Relaxed structures from a DFT study of the aqueous cleavage of the Al-O bond of AlCl2(H2O)-OAl(OH)2(H2O) (a cluster model of Al2O3) by HF with H3O⁺; 3 further explicit waters, its parts already together

They can include metastable forms and fragments. Learned potentials proposed many of the starting structures.

The products' complex (2 Al, 2 Cl, 1 F, 16 H and 9 O atoms, charge +1, singlet), relaxed in B3LYP-D4 in a continuum of water:
30
pbc="F F F"
O 1.898 -1.06 2.998
Al 0.866 -0.927 1.63
O 0.194 0.759 1.565
O 1.795 -1.042 0.07
O -0.547 -1.951 1.466
Al 0.301 1.313 -2.254
O 0.302 -0.438 -2.012
Cl 1.857 1.929 -3.608
Cl -1.635 2.027 -2.928
F 0.588 2.003 -0.713
O 4.031 0.236 -0.178
O -3.27 0.597 -0.39
O -1.704 -1.478 -0.71
O -2.255 1.174 2.109
H 2.289 -1.914 3.226
H 0.374 1.28 0.742
H 1.27 -0.876 -0.775
H 2.685 -0.561 -0.028
H -0.948 -1.087 -1.266
H 0.482 -0.996 -2.786
H 3.945 0.922 -0.859
H -2.439 2.086 2.382
H -1.278 -1.721 0.218
H 4.767 -0.323 -0.477
H -2.98 1.192 -1.107
H -4.225 0.477 -0.517
H -0.497 -2.889 1.7
H -2.366 -0.727 -0.568
H -2.711 1.055 1.242
H -0.789 0.94 1.826

An intermediate (2 Al, 2 Cl, 1 F, 16 H and 9 O atoms, charge +1, singlet), relaxed in B3LYP-D4 in a continuum of water:
30
pbc="F F F"
O -0.022 1.226 -1.879
Al -0.69 1.415 -0.072
O -0.924 3.135 -0.231
O -1.506 1.506 1.668
O 0.818 0.588 0.547
Al 2.57 0.902 0.478
O -1.94 0.076 -0.464
Cl 2.895 2.918 -0.185
Cl 3.441 0.527 2.412
F 3.238 -0.203 -0.643
O -0.813 -2.121 -1.242
O 0.207 -1.856 1.283
O -1.493 -0.674 3.071
O 1.334 -0.969 -2.45
H 0.468 0.402 -2.171
H -0.565 3.563 -1.019
H -1.527 0.684 2.263
H -1.289 2.275 2.218
H -2.618 -0.144 0.195
H -1.585 -0.8 -0.841
H -0.161 -2.186 0.429
H -0.032 -1.857 -1.787
H -1.278 -2.822 -1.724
H -0.57 1.529 -2.62
H 0.615 -0.343 0.883
H 0.938 -2.449 1.518
H -2.359 -1.108 3.111
H -0.934 -1.246 2.493
H 1.653 -1.127 -3.352
H 2.129 -0.84 -1.89

An intermediate (2 Al, 2 Cl, 1 F, 16 H and 9 O atoms, charge +1, singlet), relaxed in B3LYP-D4 in a continuum of water:
30
pbc="F F F"
O 2.43 0.742 -2.078
Al -0.252 1.223 0.581
O -1.232 0.375 1.843
O 1.43 0.503 1.256
O -0.466 -0.175 -0.634
Al -0.306 -2.042 -0.494
O -1.461 -2.019 1.09
Cl -2.186 -2.461 -1.789
Cl 1.142 -2.139 -2.352
F 1.077 -1.942 0.642
O 0.701 2.194 -0.79
O -0.171 -4.016 -0.266
O 0.119 2.799 1.729
O -1.829 2.215 -0.032
H 2.043 -0.157 -2.188
H -1.014 0.541 2.769
H 2.248 0.857 0.872
H 1.441 -0.485 1.096
H -1.432 -1.067 1.503
H -2.391 -2.207 0.887
H 1.38 1.67 -1.33
H 1.105 3.042 -0.547
H -0.534 -4.57 -0.977
H -0.655 0.107 -1.539
H 2.646 1.037 -2.976
H 0.707 -4.374 -0.052
H 0.674 2.66 2.515
H -0.64 3.333 2.016
H -2.697 1.844 0.198
H -1.879 2.514 -0.955

The products' complex (2 Al, 2 Cl, 1 F, 16 H and 9 O atoms, charge +1, singlet), relaxed in B3LYP-D4 in a continuum of water:
30
pbc="F F F"
O -2.334 -2.065 -1.785
Al -1.343 -1.442 -0.527
O 0.429 -1.395 -0.967
O -1.813 0.315 -0.399
O -1.326 -2.131 1.079
Al 1.924 -1.233 2.499
O 0.19 -0.746 2.543
Cl 2.257 -2.758 3.965
Cl 3.156 0.5 2.801
F 2.197 -1.871 0.935
O 1.682 2.225 0.205
O -1.414 1.706 -2.608
O -0.515 1.533 1.507
O 1.136 0.796 -2.123
H -2.215 -2.974 -2.089
H 0.76 -0.569 -1.467
H -1.743 0.875 -1.231
H -1.388 0.842 0.353
H -0.065 0.191 2.255
H -1.885 1.383 -3.394
H -1.587 2.662 -2.576
H 2.382 1.77 0.701
H 1.597 1.728 -0.641
H -2.147 -2.461 1.471
H 0.29 1.188 -2.446
H 1.103 -1.616 -0.276
H 0.304 1.888 1.047
H -0.899 2.26 2.023
H -0.469 -1.367 2.027
H 1.737 0.765 -2.884

The products' complex (2 Al, 2 Cl, 1 F, 16 H and 9 O atoms, charge +1, singlet), relaxed in B3LYP-D4 in a continuum of water:
30
pbc="F F F"
O -1.779 0.86 1.458
Al -1.052 -0.351 0.113
O -2.625 0.002 -1.026
O -0.233 -1.387 -1.319
O -1.847 -1.766 0.877
Al 3.217 0.126 -1.582
O 1.618 0.196 -2.312
Cl 4.477 -1.363 -2.507
Cl 4.181 2.059 -1.581
F 2.911 -0.335 0.041
O -0.047 -2.64 2.625
O -0.29 1.193 -0.759
O 0.526 -0.457 1.218
O -0.246 3.056 1.197
H -1.339 1.746 1.533
H -3.185 -0.75 -1.282
H 0.524 -0.942 -1.803
H 0.059 -2.282 -1.08
H 0.515 3.156 1.791
H 1.534 0.408 -3.254
H -0.854 -2.468 2.061
H -2.737 1.013 1.444
H -0.603 3.95 1.074
H -0.328 -2.483 3.539
H 0.483 1.026 -1.366
H -0.098 1.978 -0.192
H -2.206 -2.443 0.287
H 1.41 -0.421 0.783
H 0.52 -1.235 1.842
H -2.507 0.552 -1.819

The reactants' complex (2 Al, 2 Cl, 1 F, 16 H and 9 O atoms, charge +1, singlet), relaxed in B3LYP-D4 in a continuum of water:
30
pbc="F F F"
O -0.516 2.396 -1.134
Al -0.106 1.303 0.467
O 0.171 0.411 2.03
O 1.721 1.649 0.067
O -0.105 -0.198 -0.63
Al -0.302 -2.057 -0.494
O 1.565 -2.198 -0.926
Cl -0.423 -4.353 -0.412
Cl -2.653 -1.804 -0.239
F 3.058 -0.336 -0.353
O -0.63 -2.053 -2.459
O -2.048 1.112 0.619
O -0.212 2.994 1.461
O 0.017 -1.964 1.371
H -1.397 2.795 -1.23
H 2.205 -1.419 -0.675
H 2.21 2.265 0.634
H 2.324 0.806 -0.105
H 1.023 0.575 2.458
H 2.003 -3.039 -0.724
H -0.006 -2.55 -3.014
H -1.524 -2.281 -2.767
H -2.37 0.205 0.383
H -0.114 0.059 -1.563
H 0.134 3.056 -1.428
H -2.472 1.359 1.457
H -0.65 3.779 1.092
H -0.44 2.953 2.405
H 0.085 -0.976 1.755
H -0.55 -2.491 1.953
